First-principles data

With harmonic transition-state theory on rev-vdW-DF2, we obtain for the surface reaction CH<sub>2</sub>CH(ads) + O(ads) → C<sub>2</sub>H<sub>2</sub>(ads) + OH(ads) on Ru(0001) (remark: this method missed its lab check on barriers) a log10 of the forward rate constant in site⁻¹ s⁻¹ at 200 °C and unit coverages of -0.2, a log10 of the forward rate constant in site⁻¹ s⁻¹ at 300 °C and unit coverages of 2.2, a log10 of the forward rate constant in site⁻¹ s⁻¹ at 400 °C and unit coverages of 3.8 and a log10 of the reverse rate coefficient in s⁻¹ per surface site at 300 °C, for unit coverages of the reacting species of 3.2.

Calculations on the reaction Rh(acac)(cod)* → Rh(cyclo[CH2CH2CHCHCH2CHCHCH])(acac)* + H* on Rh(111) precovered with 5.1 H per nm² (1.57 nm² cell, acac: acetylacetonate, cod: 1,5-cyclooctadiene) with harmonic transition-state theory on optB88-vdW//rev-vdW-DF2 (remark: the same calculation in rev-vdW-DF2 missed its lab check on clean surfaces' barriers; may be too fast, as any rise to the separated fragments isn't counted) yield a log10 k<sub>fwd</sub> (s⁻¹) at 200 °C of 3.7, a log10 k<sub>fwd</sub> (s⁻¹) at 300 °C of 5.3 and a log10 k<sub>fwd</sub> (s⁻¹) at 400 °C of 6.4.

Calculations on c-[CCCHCHCH]* → CHCHCHCC* on Mo(111) with harmonic transition-state theory on RPBE//rev-vdW-DF2 yield a log10 k<sub>fwd</sub> (s⁻¹) at 200 °C of 3.4, a log10 k<sub>fwd</sub> (s⁻¹) at 300 °C of 5.2, a log10 k<sub>fwd</sub> (s⁻¹) at 400 °C of 6.4 and a log10 k<sub>r</sub> (s⁻¹) for the reverse reaction at 300 °C of 3.1.

Calculations on the reaction Cu(CH3N(CH3)CH2CH(CH2)O)(dmap)* → Cu(dmap)* + CH3N(CH3)CH2CH(CH2)O* on Al-terminated θ-CuAl2(001) (dmap: 1-dimethylamino-2-propoxide) with harmonic transition-state theory on r²SCAN+rVV10//rev-vdW-DF2 (remark: the same calculation in rev-vdW-DF2 missed its lab check on barriers; a bond is so stretched that an adsorbate may be little more than its pieces; the barrier may be too low, as DFT didn't follow the whole path) yield a log10 k<sub>fwd</sub> (s⁻¹) at 200 °C of 8.6, a log10 k<sub>fwd</sub> (s⁻¹) at 300 °C of 9.3 and a log10 k<sub>fwd</sub> (s⁻¹) at 400 °C of 9.8.